Simulation summary

With DFT-r2SCAN, we obtain for Lu2SnO (P4/nmm) (+1.5% uniaxial strain along [110]) a volume of 20.9 Å³/atom.
Calculations on Mo2CoPtAl8 (R3, No. 146) with DFT-PBEsol yield a volume of 14.6 Å³/atom.
With r²SCAN+rVV10, we obtain for TiRuBr6 (P-31m, No. 162) a calculated smallest direct gap of 0.879 eV.
With DFT-PBEsol, we obtain for MnAu5 (Pmmn, No. 59) (biaxially strained by +2.4% in the (100) plane) a lattice constant a of 3.735 Å, a lattice constant b of 8.977 Å, a lattice constant c of 5.983 Å, a density of 17.21 g/cm³, a mean distance to the nearest neighbour of 2.787 Å and a shortest distance from Mn to its first shell of neighbours of 2.778 Å.
Calculations on C3H3BrN2O3 (P21/m) with rVV10 yield a lowest optical phonon at the zone centre (negative if imaginary) of 38.66 cm⁻¹.
With DFT-r2SCAN, we obtain for Mg2Cd3ZnS6 (P2/m, No. 10) an energy of formation of -0.99 eV/atom.
Calculations on FePt2 (I41/amd, No. 141) (ferromagnetic) with DFT-r2SCAN yield a volume of 14.4 Å³/atom.
Calculations on 1T-TiSe2 (P-3m1, No. 164) (uniaxial ε_[11-20] = +1.5%, ε⊥ = 0) with rev-vdW-DF2 yield a density of states within about 0.2 eV of the Fermi level of 0.333 states/eV per atom, a mean Fermi velocity of 3.572 10⁵ m/s, an energy relative to the unstrained cell of 1.400 meV/atom and a uniaxial stress, positive in tension of 1.643 GPa.